Computed values

crystal & method & equilibrium charge state at midgap [e] & upper end of the range of stable charges [e] & lowest thermodynamically stable charge state [e] \\
\hline
an adatom of Sb on free-standing monolayer 2H-WSe2 & dielectric-dependent range-separated hybrid r²SCAN & 0.00 & 1 & -1 \\